Q: What does DFT-HSE06 give for LuOI [Pmmn, #59]?
A: The calculated bandgap energy is 4.31 eV.

Q: What does DFT-r2SCAN give for Mg₄ScPS₄ [Pm, #6]?
A: The calculated bandgap energy is 0.65 eV.

Task: estimate the r²SCAN+rVV10 result for AgBiI₄ [Imma, #74].
Answer: E_form -0.41 eV per atom

Q: What does r²SCAN+rVV10 give for CsPd5BiS2 [P4/mmm]?
A: The calculated bandgap energy is 0.00 eV.